DFT results

Calculations on tetragonal FeIr2Ni4Ge (space group P4/mmm, #123) (-1.5% biaxial strain in the (100) plane, other dimensions held) with DFT (PBE) yield a density of states within about 0.2 eV of the Fermi level of 0.810 states/eV per atom, a spin polarisation near the Fermi level of -16.13 %, a largest spin moment on one atom of 2.817 μB, an energy relative to the unstrained cell of 9.356 meV/atom and a mean in-plane stress, positive in tension of -8.337 GPa.
With DFT (PBEsol), we obtain for rhombohedral Nb2CN (space group R-3m, #166) (+1% biaxial strain in the (10-10) plane) a density of states within about 0.2 eV of the Fermi level of 0.318 states/eV per atom, a mean Fermi velocity of 7.292 10⁵ m/s, an energy relative to the unstrained cell of 3.905 meV/atom and a mean in-plane stress, positive in tension of 5.916 GPa.